Calculated properties

PtPu (110) surface (Cmcm, no. 63), top layer Pt, then Pu by r²SCAN → mean in-plane tensile surface stress 0.8 N/m
tetragonal Cr₅Si₃ (101) surface, top layer Cr, then Si by r²SCAN → mean in-plane tensile surface stress -1.2 N/m
Ga₅CoTm (112) surface (P4/mmm, no. 123), top layer 2 Ga, then TmCoGa by r²SCAN → mean in-plane tensile surface stress 2.1 N/m
Bi₂SeS₂ (010) surface (Immm, no. 71), top layer Bi₂SeS₂, then Bi₂SeS₂ by r²SCAN+rVV10 → mean in-plane tensile surface stress 0.0 N/m